Computed values

formula, space group, method, result
La3Mo2N6, I4/mmm, r²SCAN, Bader volume averaged over La sites 18.8 Å3; Bader volume averaged over Mo sites 11.9 Å3; Bader volume averaged over N sites 13.3 Å3
Sn4CuNi3Sr2, P-4m2, r²SCAN, Bader volume averaged over Sr sites 18.7 Å3; Bader volume averaged over Ni sites 18.1 Å3; Bader volume averaged over Cu sites 17.3 Å3; Bader volume averaged over Sn sites 25.2 Å3
LiH2PO4, Pna21, r²SCAN, Bader volume averaged over Li sites 3.1 Å3; Bader volume averaged over H sites 1.4 Å3; Bader volume averaged over P sites 2.9 Å3; Bader volume averaged over O sites 17.9 Å3
Al2GaAg8, C2/m, r²SCAN, Bader volume averaged over Ag sites 18.2 Å3; Bader volume averaged over Ga sites 15.6 Å3; Bader volume averaged over Al sites 11.4 Å3
ZrAg2Cs2Te4, C222, r2SCAN+rVV10, Bader volume averaged over Cs sites 39.0 Å3; Bader volume averaged over Ag sites 24.6 Å3; Bader volume averaged over Zr sites 16.8 Å3; Bader volume averaged over Te sites 45.5 Å3
Ir5RhV2, Amm2, r²SCAN, Bader volume averaged over V sites 8.5 Å3; Bader volume averaged over Rh sites 13.9 Å3; Bader volume averaged over Ir sites 15.8 Å3
MgCo5P8O28, P-1, r2SCAN+U, Bader volume averaged over Mg sites 5.9 Å3; Bader volume averaged over Co sites 9.3 Å3; Bader volume averaged over P sites 2.8 Å3; Bader volume averaged over O sites 16.3 Å3
CoLa3Sr, Cmmm, r²SCAN, Bader volume averaged over Sr sites 31.2 Å3; Bader volume averaged over La sites 41.5 Å3; Bader volume averaged over Co sites 28.1 Å3
Ni5CoSc6, Cmmm, r²SCAN, Bader volume averaged over Sc sites 10.8 Å3; Bader volume averaged over Co sites 20.1 Å3; Bader volume averaged over Ni sites 20.5 Å3
In3Rh4Y2, Cmce, r²SCAN, Bader volume averaged over Y sites 15.8 Å3; Bader volume averaged over Rh sites 21.6 Å3; Bader volume averaged over In sites 19.1 Å3
CsAcZnSe3, Cmcm, r2SCAN+rVV10, Bader volume averaged over Cs sites 39.5 Å3; Bader volume averaged over Zn sites 15.5 Å3; Bader volume averaged over Ac sites 25.4 Å3; Bader volume averaged over Se sites 40.9 Å3
TiCaSb3, Pbcm, r2SCAN+rVV10, Bader volume averaged over Ca sites 14.8 Å3; Bader volume averaged over Ti sites 11.7 Å3; Bader volume averaged over Sb sites 34.0 Å3
ZnPdCoZr2, P21/m, r²SCAN, Bader volume averaged over Zr sites 14.7 Å3; Bader volume averaged over Co sites 16.4 Å3; Bader volume averaged over Pd sites 23.5 Å3; Bader volume averaged over Zn sites 15.3 Å3
Pd5Mg2As, Pbam, r²SCAN, Bader volume averaged over Mg sites 5.3 Å3; Bader volume averaged over Pd sites 18.9 Å3; Bader volume averaged over As sites 15.9 Å3
C16H20MnN8O6, P-1, r2SCAN+rVV10, Bader volume averaged over Mn sites 9.7 Å3; Bader volume averaged over C sites 8.9 Å3; Bader volume averaged over O sites 16.6 Å3; Bader volume averaged over N sites 14.1 Å3; Bader volume averaged over H sites 4.9 Å3
Mg3Sc, Pm-3m, r²SCAN, Bader volume averaged over Sc sites 18.6 Å3; Bader volume averaged over Mg sites 24.3 Å3
Gd3IO8, Cmcm, r²SCAN, Bader volume averaged over Gd sites 14.4 Å3; Bader volume averaged over I sites 8.2 Å3; Bader volume averaged over O sites 12.8 Å3
IrRuS4, P21/c, r²SCAN, Bader volume averaged over Ru sites 13.4 Å3; Bader volume averaged over Ir sites 15.1 Å3; Bader volume averaged over S sites 15.6 Å3
MgSrH4, Cmc21, r²SCAN, Bader volume averaged over Sr sites 18.8 Å3; Bader volume averaged over Mg sites 5.8 Å3; Bader volume averaged over H sites 12.4 Å3
In2Au8Y, C2/m, r²SCAN, Bader volume averaged over Y sites 13.4 Å3; Bader volume averaged over Au sites 20.5 Å3; Bader volume averaged over In sites 16.3 Å3
Sn2Y2Sr2O, I4/mmm, r²SCAN, Bader volume averaged over Sr sites 22.1 Å3; Bader volume averaged over Y sites 16.5 Å3; Bader volume averaged over Sn sites 52.3 Å3; Bader volume averaged over O sites 15.5 Å3
RhNiNb2, P4/mmm, r²SCAN, Bader volume averaged over Nb sites 13.8 Å3; Bader volume averaged over Ni sites 13.7 Å3; Bader volume averaged over Rh sites 18.0 Å3
Cu2Sr3As4, C2/m, r²SCAN, Bader volume averaged over Sr sites 19.5 Å3; Bader volume averaged over Cu sites 18.0 Å3; Bader volume averaged over As sites 30.1 Å3
CaSr2Si6, P6/mmm, r²SCAN, Bader volume averaged over Sr sites 18.8 Å3; Bader volume averaged over Ca sites 14.8 Å3; Bader volume averaged over Si sites 24.2 Å3
Pt6Rh2V, C2/m, r²SCAN, Bader volume averaged over V sites 8.9 Å3; Bader volume averaged over Rh sites 13.9 Å3; Bader volume averaged over Pt sites 15.9 Å3
KBe2GaCl6, C2/c, r2SCAN+rVV10, Bader volume averaged over K sites 21.5 Å3; Bader volume averaged over Be sites 1.8 Å3; Bader volume averaged over Ga sites 25.4 Å3; Bader volume averaged over Cl sites 29.9 Å3
ordered Ta0.5Nb0.5C, R-3m, r²SCAN, Bader volume averaged over Ta sites 10.6 Å3; Bader volume averaged over Nb sites 10.9 Å3; Bader volume averaged over C sites 11.6 Å3
Mn5Si2O10, P21/c, r2SCAN+U, Bader volume averaged over Mn sites 9.5 Å3; Bader volume averaged over Si sites 2.8 Å3; Bader volume averaged over O sites 13.9 Å3
SnFr2O3, Cmcm, r²SCAN, Bader volume averaged over Fr sites 35.8 Å3; Bader volume averaged over Sn sites 12.3 Å3; Bader volume averaged over O sites 17.1 Å3
LaNiRuAs2, P4/nmm, r²SCAN, Bader volume averaged over La sites 20.2 Å3; Bader volume averaged over Ni sites 13.2 Å3; Bader volume averaged over Ru sites 17.9 Å3; Bader volume averaged over As sites 18.4 Å3
orthorhombic GeS, Pnma, r2SCAN+rVV10, Bader volume averaged over Ge sites 18.2 Å3; Bader volume averaged over S sites 23.9 Å3
NaTlGaI3, P21/m, r2SCAN+rVV10, Bader volume averaged over Na sites 10.0 Å3; Bader volume averaged over Tl sites 31.8 Å3; Bader volume averaged over Ga sites 20.8 Å3; Bader volume averaged over I sites 49.6 Å3